Simulation summary

Compound, System, Method, Remark, "Change in ionization potential relative to the bare film (from the bulk VBM, averaged over both surfaces) [eV]"
"freestanding (101)-oriented HfO2 thin film 8 cation layers thick, cut from the ferroelectric orthorhombic Pca2_1 phase", "polar axis: c, adsorbed NH3: 3 per face, cell area: 36 Å²", r2SCAN+rVV10, not checked against measurements; the bare film is only metastable; it may have no barrier to the lower form; some molecules are loosely bound and turn easily; sensitive to the arrangement of H; only metastable, -1.34
a free-standing (111) film of 5 cation layers cut from polar orthorhombic (Pca21) ZrO2, "polar axis c, with 4 × (O replaced by 2 F) on each face per 46 Å² cell", one-shot HSE06 on r2SCAN+rVV10 orbitals and geometries, not checked against measurements, 1.29
"freestanding (101)-oriented Hf0.5Zr0.5O2 thin film 8 cation layers thick, cut from the ferroelectric orthorhombic Pca2_1 phase", "polar axis along c, alternating Hf/Zr layers, 1 F⁻ added to the positive face and 1 F substituted for O on the negative face per 1×2 cell (74 Å²)", r2SCAN+rVV10, not checked against measurements; the bare film is only metastable, 0.72